DFT results

molybdenum (100) (clean starting surface, added chlorine coverage 2.5 nm⁻²), recoil ejection of MoCl from the surface, recoil of 8.093 eV along the outward normal given to the entire MoCl group with the ligands it shares with neighbours, 9 Mo–Mo and 1 Cl–Mo surface bonds, Mo 2.12 Å beneath the top atom, cell area 0.79 nm², 0 K, one trajectory; r2SCAN molecular dynamics; Δr_max of the slab atoms as the ejected MoCl comes clear: 0.28 Å
Si(100)-(2×1), with one Cl on each dimer atom, recoil ejection of SiCl from the surface, kick 25° from the outward normal at a random open azimuth to the group SiCl as a whole, which has 3 Si-Si bonds to the surface and whose Si lies 1.94 Å below the highest atom, 1.18 nm² cell at 0 K, one trajectory after a recoil of 9.442 eV; r2SCAN molecular dynamics; Δr_max of the slab atoms as the ejected SiCl comes clear: 1.50 Å